DFT results

free-standing (001) slab of antipolar orthorhombic (Pbca) HfO₂ with 6 cation layers, a × b × c = 10.0 × 5.2 × 5.0 Å for indexing, unterminated, 1 La_Hf and 1 H_i in a 52 Å² surface cell, dopants in the sub-surface cation layer | LDA on r²SCAN+rVV10 geometries (remark: the same calculation in r2SCAN+rVV10 missed its lab check; includes a move of the H to the surface; includes a rearrangement of a face with the dopants in the middle) | segregation energy from the film's middle (negative if favorable) -0.789 eV per La
isolated slab with 6 metal-atom layers built from bulk P21/c Hf₀.₅Zr₀.₅O₂ in the (1̄11) orientation, Hf and Zr in alternate planes, with 2 H2O taken up on each face, doped with 1 La for Hf and 1 interstitial H per 44 Å² cell, dopants in the outermost cation layer at the face with the higher vacuum level before doping | one-shot HSE06 on r²SCAN+rVV10 orbitals and geometries (remark: the same calculation in r2SCAN+rVV10 missed its lab check) | segregation energy from the film's middle (negative if favorable) -1.578 eV per La
free-standing (101)-oriented anatase TiO₂ film (I41/amd, 6 cation layers thick), 2×1 cell, bare, 1 La on Ti sites and 1 F on O sites per 39 Å² cell, dopants in the second cation layer | r²SCAN+rVV10 (remark: this method missed its lab check) | segregation energy from the film's middle (negative if favorable) -0.239 eV per La